Calculations on Ta$_2$B in Pbcn, no. 60 with PET-OMat-S (machine-learned potential) (remark: without LO-TO splitting) yield a highest phonon wavenumber at q = 0 (without LO–TO splitting) of 706 1/cm.